## amorphous InGaZnO4 of low density (5.53 g/cm³), O atom (bonded to 2 Ga and 1 Zn; 3.64 Å from the defect) at an O vacancy (charge +2; the missing O was bonded to 1 Ga and 3 Zn; nearest metals Ga at 2.3 Å, Zn at 2.6 Å, Zn at 3.1 Å, Zn at 3.5 Å and Ga at 3.6 Å)
HSE06 on r2SCAN geometries results
remark: such values missed their lab check; a learned potential made the glass
quadrupole coupling C_Q of ¹⁷O: 5.30 MHz